{"formula": "alpha-gallium(III) oxide", "sg": "R-3c", "case": "Cr replacing Ga, charge q = 0, 2S = 3, n_def = 1×10²⁰ cm⁻³", "xc": "r2SCAN + T-matrix and Boltzmann transport", "remark": "this method missed its lab check; leaves out scattering by the defect's spin or reorientation", "average inverse phonon lifetime due to defects at 1.5 THz [ns⁻¹]": 0.13, "average inverse phonon lifetime due to defects at 2 THz [ns⁻¹]": 0.42, "average inverse phonon lifetime due to defects at 3 THz [ns⁻¹]": 2.3, "average inverse phonon lifetime due to defects at 4 THz [ns⁻¹]": 13, "average inverse phonon lifetime due to defects at 6 THz [ns⁻¹]": 31, "average inverse phonon lifetime due to defects at 8 THz [ns⁻¹]": 28}